Q: What does optB88-vdW give for a neutral hafnium-site vacancy in AgNbHf₂ (No. 123) (supercell of 32 atoms)?
A: The density of states N(E) averaged over approximately EF ± 0.4 eV is 1.009 states/eV per atom.

Q: What does vdW-DF-cx give for antiperovskite TlTi₃C?
A: The density of states N(E) averaged over approximately EF ± 0.4 eV is 0.771 states/eV per atom, the isotropic shear modulus μ (Hill approximation) is 89.05 GPa, the Hill Young's modulus EH is 224.4 GPa, the elastic modulus C11 is 299.9 GPa, the elastic modulus C12 is 83.72 GPa and the elastic modulus C44 is 78.21 GPa.